Computed values

crystal	symmetry	method	remark	result
Ba3Pt4Al4	Cmcm	DFT-r2SCAN	-	stiffness matrix element C11 94.1 GPa; stiffness matrix element C12 49.2 GPa; stiffness matrix element C13 58.2 GPa; stiffness matrix element C22 108 GPa; stiffness matrix element C23 42.1 GPa; stiffness matrix element C33 85.1 GPa
CuLa2Si2	C2/m	DFT-r2SCAN	-	stiffness matrix element C44 57.4 GPa; stiffness matrix element C55 37.5 GPa; stiffness matrix element C66 43.5 GPa; stiffness matrix element C15 -17.2 GPa; stiffness matrix element C25 -3.6 GPa; stiffness matrix element C35 -23.4 GPa
AuKI3	P21/c	r2SCAN+rVV10	-	stiffness matrix element C46 0.7 GPa
V3SbP6O24	P1	DFT-r2SCAN	-	stiffness matrix element C45 -2.3 GPa; stiffness matrix element C46 7.0 GPa; stiffness matrix element C56 -8.3 GPa
AlInSrS4	Cmcm	r2SCAN+rVV10	elastically unstable	stiffness matrix element C11 91.6 GPa; stiffness matrix element C12 21.4 GPa; stiffness matrix element C13 27.0 GPa; stiffness matrix element C22 115 GPa; stiffness matrix element C23 39.8 GPa; stiffness matrix element C33 110 GPa
Hg4Pt	Im-3m	DFT-r2SCAN	-	stiffness matrix element C11 103 GPa; stiffness matrix element C12 63.2 GPa; stiffness matrix element C44 52.1 GPa
BeSnN2	Pna21	DFT-r2SCAN	-	stiffness matrix element C44 99.9 GPa; stiffness matrix element C55 88.4 GPa; stiffness matrix element C66 106 GPa
Zn2AgMg8	C2/m	DFT-r2SCAN	-	stiffness matrix element C44 34.7 GPa; stiffness matrix element C55 15.7 GPa; stiffness matrix element C66 28.3 GPa; stiffness matrix element C15 -9.8 GPa; stiffness matrix element C25 1.1 GPa; stiffness matrix element C35 5.0 GPa
Au4MgY	C2/m	DFT-r2SCAN	-	stiffness matrix element C11 181 GPa; stiffness matrix element C12 94.1 GPa; stiffness matrix element C13 85.6 GPa; stiffness matrix element C22 121 GPa; stiffness matrix element C23 82.2 GPa; stiffness matrix element C33 125 GPa
BaSrSi4	C2221	DFT-r2SCAN	-	stiffness matrix element C44 47.6 GPa; stiffness matrix element C55 51.3 GPa; stiffness matrix element C66 25.2 GPa
BeKCl3	C2/m	r2SCAN+rVV10	-	stiffness matrix element C44 12.6 GPa; stiffness matrix element C55 8.6 GPa; stiffness matrix element C66 12.4 GPa; stiffness matrix element C15 2.5 GPa; stiffness matrix element C25 -0.5 GPa; stiffness matrix element C35 3.0 GPa
RhSi2	Cmce	DFT-r2SCAN	-	stiffness matrix element C44 61.4 GPa; stiffness matrix element C55 95.5 GPa; stiffness matrix element C66 94.4 GPa
C22H28Cd2Cl2N4O6	P-1	r2SCAN+rVV10	-	stiffness matrix element C24 -4.9 GPa; stiffness matrix element C25 -0.8 GPa; stiffness matrix element C26 2.2 GPa; stiffness matrix element C34 0.9 GPa; stiffness matrix element C35 6.2 GPa; stiffness matrix element C36 0.8 GPa
WTe2	Pmn21	r2SCAN+rVV10	-	stiffness matrix element C11 133 GPa; stiffness matrix element C12 42.3 GPa; stiffness matrix element C13 18.0 GPa; stiffness matrix element C22 174 GPa; stiffness matrix element C23 14.5 GPa; stiffness matrix element C33 33.7 GPa
Co2S3	Pbcn	DFT-r2SCAN	-	stiffness matrix element C44 131 GPa; stiffness matrix element C55 81.7 GPa; stiffness matrix element C66 99.8 GPa
Co5NiGa6	Cmmm	DFT-r2SCAN	-	stiffness matrix element C11 319 GPa; stiffness matrix element C12 76.1 GPa; stiffness matrix element C13 140 GPa; stiffness matrix element C22 316 GPa; stiffness matrix element C23 138 GPa; stiffness matrix element C33 268 GPa
Au5In4Ge	P1	DFT-r2SCAN	-	stiffness matrix element C44 9.9 GPa; stiffness matrix element C55 16.2 GPa; stiffness matrix element C66 14.4 GPa; stiffness matrix element C14 -0.1 GPa; stiffness matrix element C15 -1.2 GPa; stiffness matrix element C16 -0.5 GPa
Cr8Nb3Hf	P3m1	DFT-r2SCAN	-	stiffness matrix element C11 340 GPa; stiffness matrix element C12 180 GPa; stiffness matrix element C13 151 GPa; stiffness matrix element C33 290 GPa; stiffness matrix element C44 40.1 GPa; stiffness matrix element C14 -0.2 GPa
Cu3Cs4F10	C2	DFT-r2SCAN	-	stiffness matrix element C46 1.5 GPa
Fe5Co4Ge	C2/m	DFT-r2SCAN	-	stiffness matrix element C11 317 GPa; stiffness matrix element C12 133 GPa; stiffness matrix element C13 114 GPa; stiffness matrix element C22 364 GPa; stiffness matrix element C23 71.6 GPa; stiffness matrix element C33 350 GPa
MgCrP4O12	C2/c	r2SCAN+U	-	stiffness matrix element C11 83.3 GPa; stiffness matrix element C12 39.8 GPa; stiffness matrix element C13 44.5 GPa; stiffness matrix element C22 149 GPa; stiffness matrix element C23 61.5 GPa; stiffness matrix element C33 108 GPa
Hf2NiN2	I4/mmm	DFT-r2SCAN	-	stiffness matrix element C11 464 GPa; stiffness matrix element C12 182 GPa; stiffness matrix element C13 143 GPa; stiffness matrix element C33 459 GPa; stiffness matrix element C44 125 GPa; stiffness matrix element C66 224 GPa
MnRbPO4	P21	r2SCAN+U	-	stiffness matrix element C46 -1.3 GPa
PtAuSb4	P21/c	DFT-r2SCAN	-	stiffness matrix element C44 36.4 GPa; stiffness matrix element C55 35.8 GPa; stiffness matrix element C66 35.4 GPa; stiffness matrix element C15 -2.3 GPa; stiffness matrix element C25 -1.5 GPa; stiffness matrix element C35 0.0 GPa
CaCuSi4O10	P4/ncc	DFT-r2SCAN	-	stiffness matrix element C11 227 GPa; stiffness matrix element C12 98.8 GPa; stiffness matrix element C13 63.2 GPa; stiffness matrix element C33 135 GPa; stiffness matrix element C44 23.9 GPa; stiffness matrix element C66 64.6 GPa
NiFeSc2C	P4/mmm	DFT-r2SCAN	-	stiffness matrix element C11 263 GPa; stiffness matrix element C12 45.6 GPa; stiffness matrix element C13 39.5 GPa; stiffness matrix element C33 332 GPa; stiffness matrix element C44 44.5 GPa; stiffness matrix element C66 51.9 GPa
AgPd12Y3	P4/mmm	DFT-r2SCAN	-	stiffness matrix element C11 177 GPa; stiffness matrix element C12 123 GPa; stiffness matrix element C13 121 GPa; stiffness matrix element C33 183 GPa; stiffness matrix element C44 71.5 GPa; stiffness matrix element C66 66.9 GPa
ThPbI6	P-31c	r2SCAN+rVV10	-	stiffness matrix element C11 27.9 GPa; stiffness matrix element C12 12.5 GPa; stiffness matrix element C13 13.9 GPa; stiffness matrix element C33 27.8 GPa; stiffness matrix element C44 11.2 GPa; stiffness matrix element C15 2.4 GPa
Li4P2O7	P-1	DFT-r2SCAN	-	stiffness matrix element C45 1.0 GPa; stiffness matrix element C46 -1.0 GPa; stiffness matrix element C56 -10.9 GPa
In5RbS8	C2/m	DFT-r2SCAN	-	stiffness matrix element C46 -1.0 GPa
Ba5As2OS	Cmc21	r2SCAN+rVV10	-	stiffness matrix element C44 12.7 GPa; stiffness matrix element C55 31.4 GPa; stiffness matrix element C66 23.7 GPa
Cu4Zr3Si4	Immm	DFT-r2SCAN	-	stiffness matrix element C44 71.3 GPa; stiffness matrix element C55 88.3 GPa; stiffness matrix element C66 128 GPa